First-principles data

Task: estimate the MACE-MPA-0 (machine-learned potential) result for a (110)-oriented tetragonal MnFePtNi3 surface in P4mm, no. 99 (film 3.7 angstroms in thickness).
Answer: surface energy γ 1.88 J m-2

Task: estimate the PET-OMat-S (machine-learned potential) result for a (010)-oriented monoclinic Al5P3As2 surface in Cm, no. 8 (film 7.8 angstroms in thickness).
Answer: surface energy γ 0.80 J m-2

Q: What does EAM (force field) give for a (110)-oriented monoclinic WPt3Ni surface in C2/c, no. 15 (film 8.4 angstroms in thickness)?
A: The surface energy γ is 2.41 J m-2.

Task: estimate the r2SCAN result for the (311) surface of Cu3Ge in Pm-3m (4.4 Å film).
Answer: surface energy γ 1.14 J m-2

Task: estimate the r2SCAN result for a (101)-oriented tetragonal La5Ga4Al surface in P4/mmm, no. 123 (film 14.6 angstroms in thickness).
Answer: surface energy γ 1.11 J m-2

Task: estimate the LDA result for the (110) surface of MoCo2Al in P4/mmm (9.5 Å film) (remark: doubtful: it includes the strain energy of another functional's geometry).
Answer: surface energy γ 3.11 J m-2

Task: estimate the r2SCAN result for a (101)-oriented tetragonal Y5PdIn4 surface in P4/mmm, no. 123 (film 6.9 angstroms in thickness).
Answer: surface energy γ 1.15 J m-2

Task: estimate the PBEsol result for a (110)-oriented cubic YbGa surface in Pm-3m, no. 221 (film 5.0 angstroms in thickness) (remark: doubtful: two programs disagree under PBEsol).
Answer: surface energy γ 0.89 J m-2

Q: What does r2SCAN give for a (11-20)-oriented trigonal CoAuIn3 surface in P3m1, no. 156 (film 6.7 angstroms in thickness)?
A: The surface energy γ is 0.88 J m-2.

Task: estimate the PET-OMat-S (machine-learned potential) result for a (110)-oriented tetragonal CrIr surface in P4/mmm, no. 123 (film 13.1 angstroms in thickness).
Answer: surface energy γ 2.92 J m-2

Task: estimate the r2SCAN result for the (110) surface of YScGe2 in Pmc21 (9.4 Å film).
Answer: surface energy γ 1.31 J m-2

Q: What does r2SCAN+SOC give for a (10-10)-oriented hexagonal Hf2AlB6 surface in P6/mmm, no. 191 (film 9.2 angstroms in thickness) (remark: doubtful: it includes the strain energy of another functional's geometry)?
A: The surface energy γ is 3.36 J m-2.

Task: estimate the SevenNet-l3i5 (machine-learned potential) result for a (101)-oriented tetragonal Cr3B2 surface in P4/mbm, no. 127 (film 5.1 angstroms in thickness).
Answer: surface energy γ 4.28 J m-2

Task: estimate the vdW-DF2 result for a (110)-oriented tetragonal Ta4NbMo5 surface in P4/mmm, no. 123 (film 6.8 angstroms in thickness) (remark: doubtful: it includes the strain energy of another functional's geometry).
Answer: surface energy γ 2.38 J m-2

Task: estimate the r2SCAN+SOC result for a (100)-oriented tetragonal In2GaAlTe4 surface in I-42m, no. 121 (film 4.1 angstroms in thickness) (remark: doubtful: it includes the strain energy of another functional's geometry).
Answer: surface energy γ 0.22 J m-2

Q: What does PBEsol give for a (11-20)-oriented rhombohedral In2Ga2BAs5 surface in R3m, no. 160 (film 8.0 angstroms in thickness)?
A: The surface energy γ is 0.39 J m-2.

Q: What does r2SCAN give for the (100) surface of Co4Ni3 in Immm (3.6 Å film)?
A: The surface energy γ is 2.56 J m-2.

Q: What does PBEsol give for the (11-20) surface of Ti2Ru4PtAl3 in R3m (6.4 Å film)?
A: The surface energy γ is 2.59 J m-2.

Task: estimate the PET-OMat-S (machine-learned potential) result for the (11-20) surface of Zr4SiC2P in P-6m2 (5.0 Å film).
Answer: surface energy γ 1.93 J m-2

Q: What does PBEsol give for a (10-11)-oriented rhombohedral Ta2Nb5Co6 surface in R-3m, no. 166 (film 4.2 angstroms in thickness)?
A: The surface energy γ is 3.13 J m-2.

Q: What does PBEsol give for a (100)-oriented orthorhombic La3Mn2N5 surface in Immm, no. 71 (film 5.4 angstroms in thickness) (remark: not the ground state; doubtful: the cell's symmetry or starting geometry may have kept it from a lower structure)?
A: The surface energy γ is 1.86 J m-2.

Task: estimate the PBEsol result for a (110)-oriented orthorhombic Ta3MoSi2 surface in Fmm2, no. 42 (film 6.5 angstroms in thickness).
Answer: surface energy γ 2.68 J m-2

Task: estimate the HSE06 result for a (100)-oriented tetragonal SrPdMnGe2 surface in I-4m2, no. 119 (film 8.5 angstroms in thickness) (remark: doubtful: it includes the strain energy of another functional's geometry).
Answer: surface energy γ 1.12 J m-2

Q: What does HSE06 give for a (11-20)-oriented rhombohedral Ba2PtAl2 surface in R-3m, no. 166 (film 8.6 angstroms in thickness) (remark: doubtful: it includes the strain energy of another functional's geometry)?
A: The surface energy γ is 0.63 J m-2.